Task: estimate the r2SCAN meta-GGA result for monoclinic YSiS3 (space group P21/c, no. 14).
Answer: effective mass of the electron polaron 4.2 m₀

Task: estimate the r2SCAN with HSE06 band edges result for tin incorporated on the bismuth sublattice in rhombohedral YBiO3 (space group R3c, no. 161) (in the growth that favours it most).
Answer: formation energy (charge +1, Fermi level at VBM) -0.97 eV

Task: estimate the r2SCAN meta-GGA result for tetragonal BaLa2 (space group I4/mmm, no. 139).
Answer: minimum La–La interatomic distance 3.71 Å and minimum Ba–Ba interatomic distance 3.91 Å

Task: estimate the r2SCAN meta-GGA result for KLiTiF6 (space group P312).
Answer: u_rms,∥c(K, 298 K) 0.122 Å, r.m.s. amplitude of thermal vibration of K transverse to the c-axis at T = 298 K 0.159 Å, u_rms,∥c(Li, 298 K) 0.182 Å, r.m.s. amplitude of thermal vibration of Li transverse to the c-axis at T = 298 K 0.137 Å, u_rms,∥c(Ti, 298 K) 0.131 Å and r.m.s. amplitude of thermal vibration of Ti transverse to the c-axis at T = 298 K 0.110 Å

Q: What does GW (G0W0 from r2SCAN) give for orthorhombic BaCu2Te2 (space group Pnma, no. 62)?
A: The theoretical minimum direct band gap is 1.39 eV, the theoretical E_g^SOC is 1.29 eV and the theoretical smallest direct gap including spin–orbit coupling (SOC) is 1.29 eV.

Q: What does r2SCAN meta-GGA give for monoclinic Sr8CuGa2 (space group C2/m, no. 12)?
A: The absolute value of eQV_zz/h at the gallium nucleus is 20.9 MHz and the highest nuclear quadrupole resonance frequency of gallium is 11.2 MHz.

Task: estimate the r2SCAN+rVV10 result for recoil-free γ-ray resonance absorption by gold-197 in rhombohedral AuSn2SeS3 (space group R-3m, no. 166).
Answer: ΔE_Q(Au) 4.48 mm/s, zz component of the Au electric-field-gradient tensor in its principal axis system 42.2 ×10²¹ V/m² and Au quadrupolar asymmetry parameter η_Q 0.00

Q: What does r2SCAN meta-GGA give for SrCaAu2Al2 (space group P-3m1)?
A: The zz component of the Au electric-field-gradient tensor in its principal axis system is 29.5 ×10²¹ V/m², the Au quadrupolar asymmetry parameter η_Q is 0.00, the absolute value of eQV_zz/h at the gold nucleus is 390 MHz and the highest nuclear quadrupole resonance frequency of gold is 195 MHz.

Q: What does r2SCAN meta-GGA give for rhombohedral SrMg3(CO3)4 (space group R32, no. 155) (at 300 K)?
A: The median group velocity of heat-carrying phonons is 2.7 km s⁻¹.

Task: estimate the HSE06 + SOC result for electrons in Sc(NH3)Br3 (space group P-1).
Answer: maximum power factor divided by relaxation time at 600 K 7.1 ×10¹⁰ W/(m K² s) and maximum power factor divided by relaxation time at 900 K 7.2 ×10¹⁰ W/(m K² s)

Q: What does r2SCAN meta-GGA give for tetragonal Ba5Pd2In (space group I4/mcm, no. 140)?
A: The zz component of the Pd electric-field-gradient tensor in its principal axis system is -6.49 ×10²¹ V/m², the Pd quadrupolar asymmetry parameter η_Q is 0.26, the absolute value of eQV_zz/h at the palladium nucleus is 104 MHz, the highest nuclear quadrupole resonance frequency of palladium is 30.7 MHz, the zz component of the In electric-field-gradient tensor in its principal axis system is -3.08 ×10²¹ V/m² and the In quadrupolar asymmetry parameter η_Q is 0.00.

Task: estimate the r2SCAN meta-GGA result for Mg4P6ON12 (space group I-43m) (at 300 K).
Answer: 4ph percentage of the scattering rate of heat-carrying modes 2 and wave-like tunneling share of κ_L in percent 1

Task: estimate the r2SCAN meta-GGA result for the 197Au Mössbauer spectrum of LaMg2AuGe (space group I4mm).
Answer: ΔE_Q(Au) -1.79 mm/s, zz component of the Au electric-field-gradient tensor in its principal axis system -16.8 ×10²¹ V/m² and Au quadrupolar asymmetry parameter η_Q 0.00

Task: estimate the r2SCAN+rVV10 shifted to the HSE06 gap result for triclinic C18H13ClN2O (space group P-1, no. 2).
Answer: direct absorption onset at α = 10 μm⁻¹ 2.80 eV

Task: estimate the r2SCAN+rVV10 result for orthorhombic GeS2.
Answer: Ge root mean square displacement (1D RMSD) at 298 K 0.119 Å and S root mean square displacement (1D RMSD) at 298 K 0.152 Å

Q: What does r2SCAN + SOC give for trigonal LaCrTeO6 (space group P-31c, no. 163)?
A: The Cr orbital moment for magnetization along [−0.12 −0.16 1] is -0.025 μ_B and the Cr orbital moment for magnetization along [1 −0.01 0.01] is -0.025 μ_B.

Q: What does r2SCAN meta-GGA give for the 193Ir Mössbauer spectrum of Ir2MoGa (space group P4/mmm)?
A: The ΔE_Q(Ir) is 1.96 mm/s, the zz component of the Ir electric-field-gradient tensor in its principal axis system is 12.7 ×10²¹ V/m² and the Ir quadrupolar asymmetry parameter η_Q is 0.00.

In the lab, Si (Fd-3m) shows a defect level below the conduction band of 0.0315 eV (for Na, donor, electrical).
Q: What does DD-RSH-CAM give for a substitutional sodium dopant in diamond cubic Si?
A: The (0/+1) CTL above the VBM is 0.42 eV and the (0/+1) CTL below the CBM is 0.66 eV.

Q: What does r2SCAN meta-GGA give for orthorhombic CaB2O4 (space group Pbcn, no. 60) (at 300 K)?
A: The median lifetime of the phonons responsible for heat conduction along the easiest heat-flow direction is 1.1 ps.

Q: What does r2SCAN+rVV10 give for TiN(001) on Mo2N(100) (anti-anatase structure)?
A: The interfacial work of adhesion (bounded above by 2γ of the metal) is 3.14 J m-2.

Q: What does r2SCAN with HSE06 band edges give for interstitial K in zinc-blende GaAs (space group F-43m) (in the growth that favours it most)?
A: The ΔH_f (E_F = E_VBM + E_g/2) is 3.26 eV.

Task: estimate the r2SCAN+rVV10 result for monoclinic Y5Te2 (space group C2/c, no. 15).
Answer: net magnetization 0.00 μ_B/atom

Q: What does r2SCAN with HSE06 band edges give for hydrogen in an interstitial position in orthorhombic NaAgZnF4 (space group Imma, no. 74)?
A: The (0/+1) CTL below the CBM is 0.92 eV.

Task: estimate the r2SCAN meta-GGA result for tetragonal Sc5IrZn4 (space group P4/mmm, no. 123).
Answer: zz component of the Ir electric-field-gradient tensor in its principal axis system -7.48 ×10²¹ V/m², Ir quadrupolar asymmetry parameter η_Q 0.00, absolute value of eQV_zz/h at the iridium nucleus 148 MHz and highest nuclear quadrupole resonance frequency of iridium 73.8 MHz